DFT results

Q: What does r²SCAN+rVV10 give for Ba₆Sb₂PN [P2₁/c]?
A: The n(P 3p) per atom summed over filled states is 4.9, the occupied P 3p band centre relative to the VBM is -0.88 eV, the n(N 2p) per atom summed over filled states is 4.8 and the occupied N 2p band centre relative to the VBM is -0.90 eV.

Q: What does r²SCAN give for BaSr₂Mg₃ [P4/mmm]?
A: The n(Ba 5p) per atom summed over filled states is 6.0 and the occupied Ba 5p band center relative to the Fermi level is -14.23 eV.

Q: What does r²SCAN give for La2NiZnC [P4/mmm]?
A: The n(Zn 3d) per atom summed over filled states is 9.9, the occupied Zn 3d band center relative to the Fermi level is -7.31 eV, the n(C 2p) per atom summed over filled states is 3.3 and the occupied C 2p band center relative to the Fermi level is -3.14 eV.

Task: estimate the r²SCAN result for MgNi₂IrC [P4/mmm].
Answer: n(Ni 3d) per atom summed over filled states 8.8, occupied Ni 3d band center relative to the Fermi level -2.18 eV, n(Ir 5d) per atom summed over filled states 7.9, occupied Ir 5d band center relative to the Fermi level -3.62 eV, n(C 2p) per atom summed over filled states 3.5 and occupied C 2p band center relative to the Fermi level -6.29 eV

Task: estimate the r²SCAN result for Ti3SbN [C2/m].
Answer: n(N 2p) per atom summed over filled states 4.1 and occupied N 2p band center relative to the Fermi level -5.59 eV

Task: estimate the r²SCAN result for KNi₂S₂ [I4/mmm].
Answer: n(K 3p) per atom summed over filled states 6.0, occupied K 3p band center relative to the Fermi level -14.67 eV, n(Ni 3d) per atom summed over filled states 8.7, occupied Ni 3d band center relative to the Fermi level -2.42 eV, n(S 3p) per atom summed over filled states 4.9 and occupied S 3p band center relative to the Fermi level -4.42 eV

Task: estimate the r²SCAN result for Li₂Mg₃Ir₂Al [P4̄m2].
Answer: n(Ir 5d) per atom summed over filled states 8.7, occupied Ir 5d band center relative to the Fermi level -2.38 eV, n(Al 3p) per atom summed over filled states 2.6 and occupied Al 3p band center relative to the Fermi level -3.28 eV

Q: What does r²SCAN give for Sc₆Mn₅Al₇ [P6₃/mcm]?
A: The n(Sc 3d) per atom summed over filled states is 1.8, the occupied Sc 3d band center relative to the Fermi level is -1.45 eV, the n(Mn 3d) per atom summed over filled states is 5.6, the occupied Mn 3d band center relative to the Fermi level is -2.88 eV, the n(Al 3p) per atom summed over filled states is 2.7 and the occupied Al 3p band center relative to the Fermi level is -2.78 eV.

Task: estimate the r²SCAN+U result for CaLaCrMoO₆ [Pc].
Answer: n(Mo 4d) per atom summed over filled states 3.8, occupied Mo 4d band centre relative to the VBM -4.10 eV, n(O 2p) per atom summed over filled states 5.0 and occupied O 2p band centre relative to the VBM -3.89 eV

Q: What does r²SCAN give for SrMg₂ZnSi [I4mm]?
A: The n(Zn 3d) per atom summed over filled states is 10, the occupied Zn 3d band center relative to the Fermi level is -7.30 eV, the n(Si 3p) per atom summed over filled states is 4.4 and the occupied Si 3p band center relative to the Fermi level is -1.98 eV.

Q: What does r²SCAN give for Pb₂CrO₄(TeO₃) [P2₁/c]?
A: The n(Pb 6s) per atom summed over filled states is 1.9, the occupied Pb 6s band centre relative to the VBM is -5.31 eV, the n(Pb 6p) per atom summed over filled states is 0.9, the occupied Pb 6p band centre relative to the VBM is -3.04 eV, the n(Cr 3d) per atom summed over filled states is 3.9 and the occupied Cr 3d band centre relative to the VBM is -4.18 eV.

Task: estimate the r²SCAN+U result for ZnMnSnF₆ [P3̄1c].
Answer: n(Sn 5p) per atom summed over filled states 0.6, occupied Sn 5p band centre relative to the VBM -5.31 eV, n(F 2p) per atom summed over filled states 5.7 and occupied F 2p band centre relative to the VBM -4.78 eV

Task: estimate the r²SCAN+rVV10 result for Rb3CePm2Se6 [C2/m].
Answer: n(Se 4p) per atom summed over filled states 4.9 and occupied Se 4p band centre relative to the VBM -2.68 eV

Task: estimate the r²SCAN result for HfInH [P-6m2].
Answer: n(Hf 5d) per atom summed over filled states 3.1, occupied Hf 5d band center relative to the Fermi level -2.92 eV, n(In 5s) per atom summed over filled states 1.1, occupied In 5s band center relative to the Fermi level -5.82 eV, n(In 5p) per atom summed over filled states 2.1 and occupied In 5p band center relative to the Fermi level -3.03 eV

Q: What does r²SCAN give for CePd2Si2 [I4/mmm]?
A: The n(Si 3p) per atom summed over filled states is 2.8 and the occupied Si 3p band center relative to the Fermi level is -3.32 eV.

Task: estimate the r²SCAN+U result for BaHo₂NiO₅ [Immm].
Answer: n(O 2p) per atom summed over filled states 5.1 and occupied O 2p band centre relative to the VBM -2.53 eV

Q: What does r²SCAN+rVV10 give for AuSb3S [P21/m]?
A: The n(S 3p) per atom summed over filled states is 4.5 and the occupied S 3p band center relative to the Fermi level is -4.14 eV.

Task: estimate the r²SCAN result for BiAlRhO₆ [P3̄1c].
Answer: n(Rh 4d) per atom summed over filled states 6.9, occupied Rh 4d band center relative to the Fermi level -3.59 eV, n(O 2p) per atom summed over filled states 4.9 and occupied O 2p band center relative to the Fermi level -3.66 eV

Q: What does r²SCAN give for LaMgNi₁₀ [Pmmm]?
A: The n(La 5d) per atom summed over filled states is 2.6, the occupied La 5d band center relative to the Fermi level is -2.90 eV, the n(La 4f) per atom summed over filled states is 0.3, the occupied La 4f band center relative to the Fermi level is -1.83 eV, the n(Ni 3d) per atom summed over filled states is 8.8 and the occupied Ni 3d band center relative to the Fermi level is -1.94 eV.

Q: What does r²SCAN give for BaSi [Pnma]?
A: The n(Ba 5p) per atom summed over filled states is 6.0, the occupied Ba 5p band center relative to the Fermi level is -14.07 eV, the n(Si 3p) per atom summed over filled states is 3.6 and the occupied Si 3p band center relative to the Fermi level is -2.29 eV.

Task: estimate the r²SCAN+rVV10 result for RbBiH₂F₈ [P1̄].
Answer: n(H 1s) per atom summed over filled states 0.2, occupied H 1s band centre relative to the VBM -4.90 eV, n(F 2p) per atom summed over filled states 5.6 and occupied F 2p band centre relative to the VBM -1.33 eV

Task: estimate the r²SCAN+U result for Mn₅(SO₄)(OH)₈ [P1̄].
Answer: n(O 2p) per atom summed over filled states 5.1 and occupied O 2p band centre relative to the VBM -4.75 eV

Task: estimate the r²SCAN result for KAs₄O₆(N₃) [P6/mmm].
Answer: n(O 2p) per atom summed over filled states 4.8, occupied O 2p band centre relative to the VBM -4.12 eV, n(N 2p) per atom summed over filled states 3.2 and occupied N 2p band centre relative to the VBM -4.24 eV

Q: What does r²SCAN give for Fr2Cd2O3 [C2/m]?
A: The n(Cd 4d) per atom summed over filled states is 10, the occupied Cd 4d band centre relative to the VBM is -6.89 eV, the n(O 2p) per atom summed over filled states is 5.3 and the occupied O 2p band centre relative to the VBM is -1.28 eV.

Q: What does r²SCAN give for SrAu [P2₁/m]?
A: The n(Au 5d) per atom summed over filled states is 9.9 and the occupied Au 5d band center relative to the Fermi level is -4.70 eV.

Task: estimate the r²SCAN+rVV10 result for Fr₂Cu₂TiTe₄ [C222].
Answer: n(Cu 3d) per atom summed over filled states 9.8, occupied Cu 3d band centre relative to the VBM -2.07 eV, n(Ti 3d) per atom summed over filled states 2.9, occupied Ti 3d band centre relative to the VBM -1.73 eV, n(Te 5s) per atom summed over filled states 1.8 and occupied Te 5s band centre relative to the VBM -10.86 eV

Q: What does r²SCAN give for La₂Ir₄Ga₃Sb [P4̄m2]?
A: The n(Sb 5p) per atom summed over filled states is 3.1 and the occupied Sb 5p band center relative to the Fermi level is -4.30 eV.

Q: What does r²SCAN give for ScHf₃Al₈ [P3m1]?
A: The n(Sc 3d) per atom summed over filled states is 1.9, the occupied Sc 3d band center relative to the Fermi level is -1.58 eV, the n(Hf 5d) per atom summed over filled states is 3.2, the occupied Hf 5d band center relative to the Fermi level is -1.89 eV, the n(Al 3p) per atom summed over filled states is 2.3 and the occupied Al 3p band center relative to the Fermi level is -3.83 eV.

Task: estimate the r²SCAN result for Nb₅AlSb₂ [I4/mcm].
Answer: n(Sb 5p) per atom summed over filled states 3.3 and occupied Sb 5p band center relative to the Fermi level -4.36 eV

Task: estimate the r²SCAN result for Sr₂Al₂GeO₇ [P2₁].
Answer: n(Al 3p) per atom summed over filled states 0.7, occupied Al 3p band centre relative to the VBM -2.98 eV, n(Ge 4s) per atom summed over filled states 0.5, occupied Ge 4s band centre relative to the VBM -7.11 eV, n(Ge 4p) per atom summed over filled states 1.0 and occupied Ge 4p band centre relative to the VBM -4.09 eV

Q: What does r²SCAN give for Ti₂MoSi₂ [P4/mbm]?
A: The n(Ti 3d) per atom summed over filled states is 3.0, the occupied Ti 3d band center relative to the Fermi level is -2.21 eV, the n(Mo 4d) per atom summed over filled states is 5.4, the occupied Mo 4d band center relative to the Fermi level is -2.26 eV, the n(Si 3p) per atom summed over filled states is 3.0 and the occupied Si 3p band center relative to the Fermi level is -3.78 eV.

Q: What does r²SCAN give for ZnZr₄N₃ [P6₃/mmc]?
A: The n(Zn 3d) per atom summed over filled states is 9.9, the occupied Zn 3d band center relative to the Fermi level is -6.75 eV, the n(Zr 4d) per atom summed over filled states is 2.7, the occupied Zr 4d band center relative to the Fermi level is -3.21 eV, the n(N 2p) per atom summed over filled states is 4.1 and the occupied N 2p band center relative to the Fermi level is -5.22 eV.